a (10-13) grain boundary in Ru with S in hole 1 by PET-MAD (a learned potential) => grain boundary segregation energy per defect -0.27 eV, γ_GB 0.43 J/m^2, excess volume ΔV/A 0.461 Å
Mo Σ5(310) GB with O inserted into cavity 1 by r2SCAN meta-GGA => grain boundary segregation energy per defect -1.89 eV, γ_GB -0.0900 J/m^2, excess volume ΔV/A 0.450 Å, specific grain boundary resistance 1.307 fΩ m²
Σ5(310) GB in Cu with interstitial S at site 1 and substitutional S at the expanded site by r2SCAN meta-GGA => grain boundary segregation energy per defect -1.34 eV, excess volume ΔV/A 1.95 Å
O-decorated Ru (10-11) grain boundary (interstitial site 2 + tight substitutional site) by r²SCAN (VASP, on a learned potential's structure, cutoff ev: 450, grain ang: 15, mesh ang: 45, relaxed ang: 10, semicore: True) => grain boundary segregation energy per defect -1.83 eV, γ_GB -3.85 J/m^2